| formula | symmetry | case | method | result |
|---|---|---|---|---|
| Nb2WSiGe | Pmc2_1 | - | r²SCAN | density of states within about 0.4 eV of the Fermi level 0.553 states/eV per atom; shear modulus (Hill average) 119.1 GPa; Young's modulus (Hill average) 301.4 GPa; energy of mixing from Nb2WSi2 and Nb2WGe2 in the P4/mbm structure 0.331 meV/atom; Poisson's ratio (Hill average) 0.266; longitudinal speed of sound in a polycrystal 6.128 km/s |
| ScPdNi2 | P4/mmm | Au replacing Pd, 1-in-8 replacement | GGA-PBEsol | density of states within about 0.4 eV of the Fermi level 0.929 states/eV per atom; largest spin moment on one atom 0.200 μB |
| Ti2TaNbC4 | Pmmm | N substituting for C (next to 2 Ta and 4 Ti), 1 in 16 | GGA-PBEsol | density of states within about 0.4 eV of the Fermi level 0.283 states/eV per atom |
| Ta3Nb2Mo2P7 | P3m1 | - | HSE | density of states within about 0.4 eV of the Fermi level 0.268 states/eV per atom |
| Hf2Ge | I4/mcm | Ir replacing Hf, 1-in-16 replacement | GGA-PBEsol | density of states within about 0.4 eV of the Fermi level 0.508 states/eV per atom |
| La3Zn8In3 | C2/m | neutral O interstitial, 28-atom supercell | optPBE-vdW | density of states within about 0.4 eV of the Fermi level 0.476 states/eV per atom |
| MoSi2-type Ti2Pd | - | Mn replacing Pd, 1-in-9 replacement | AM05 | density of states within about 0.4 eV of the Fermi level 0.850 states/eV per atom |
| SrRuSi3 | I4mm | - | rMS-RPBEl | density of states within about 0.4 eV of the Fermi level 0.489 states/eV per atom |
| V3Cr5 | Cmmm | neutral Cr monovacancy (site 1 of 3), 32-atom supercell | N12 | density of states within about 0.4 eV of the Fermi level 0.990 states/eV per atom |
| NiAs-type titanium monosulfide | - | B replacing S, 1-in-18 replacement | HISS | density of states within about 0.4 eV of the Fermi level 0.316 states/eV per atom |
| ZrNb2N3 | R32 | neutral Nb monovacancy (site 1 of 2), 48-atom supercell | HSE | density of states within about 0.4 eV of the Fermi level 0.286 states/eV per atom |
| BaZrP2 | R-3m | neutral Ba monovacancy, 28-atom supercell | TM | density of states within about 0.4 eV of the Fermi level 0.359 states/eV per atom |